V2Co3 intermetallic (I4/mmm) by DFT (LDA) -> density of states within about 0.2 eV of the Fermi energy 1.063 states/eV per atom, spin polarization near the Fermi level -18.71 %, largest local magnetic moment (spin contribution) 0.918 Bohr magnetons
CaLa2Cu intermetallic (R-3m) by BLYP -> density of states within about 0.2 eV of the Fermi energy 1.452 states/eV per atom, average band velocity magnitude at E_F 2.016 10⁵ m/s
LuAl2Si2 (P-3m1), +0.8% biaxial strain in the (0001) plane by r²SCAN+SOC -> density of states within about 0.2 eV of the Fermi energy 0.274 states/eV per atom, strain-induced change in total energy 1.299 meV atom⁻¹, mean in-plane normal stress in the tension-positive convention 1.301 GPa
MAX-phase Ti2GeC by r²SCAN+SOC -> density of states within about 0.2 eV of the Fermi energy 0.386 states/eV per atom
CuZn2Al (I-4m2) by rVV10 -> density of states within about 0.2 eV of the Fermi energy 0.328 states/eV per atom, average band velocity magnitude at E_F 11.48 10⁵ m/s
TiAgAl intermetallic (P63/mmc), in the unit cell of TiPdAl by PBEsol+SOC -> density of states within about 0.2 eV of the Fermi energy 0.824 states/eV per atom
InCu4Sn intermetallic (F-43m) by WC -> density of states within about 0.2 eV of the Fermi energy 0.234 states/eV per atom
PdNi4Zn5 intermetallic (P4/mmm) by DFT-r2SCAN -> density of states within about 0.2 eV of the Fermi energy 0.350 states/eV per atom
palladium nickel aluminum phosphide (PdNi4AlP) (P4/mmm) by DFT-PBEsol -> density of states within about 0.2 eV of the Fermi energy 0.185 states/eV per atom, shear modulus (VRH average) 98.72 GPa, E_VRH 255.4 GPa, elastic constant C11 310.8 GPa, elastic constant C12 168.7 GPa, elastic constant C13 140.5 GPa
ScPtCuIn intermetallic (F-43m) by SCAN -> density of states within about 0.2 eV of the Fermi energy 0.451 states/eV per atom, average band velocity magnitude at E_F 6.114 10⁵ m/s
Y3PdAg2 intermetallic (P-3m1) by DFT-r2SCAN -> density of states within about 0.2 eV of the Fermi energy 0.627 states/eV per atom
B2 RhAl by DFT (LDA) -> density of states within about 0.2 eV of the Fermi energy 0.283 states/eV per atom, average band velocity magnitude at E_F 5.542 10⁵ m/s
palladium aluminum oxide (PdAlO2) (P63/mmc), in the unit cell of PdGaO2 by DFT-PBEsol -> density of states within about 0.2 eV of the Fermi energy 0.139 states/eV per atom
Zr2S (P-3m1) by r²SCAN+SOC -> density of states within about 0.2 eV of the Fermi energy 0.349 states/eV per atom, average band velocity magnitude at E_F 3.782 10⁵ m/s
tantalum zirconium silicide (TaZrSi4) (Cm) by HISS -> density of states within about 0.2 eV of the Fermi energy 0.358 states/eV per atom
vanadium oxide (V2O) (P-3m1) by PBEsol+SOC -> density of states within about 0.2 eV of the Fermi energy 0.703 states/eV per atom, average band velocity magnitude at E_F 2.441 10⁵ m/s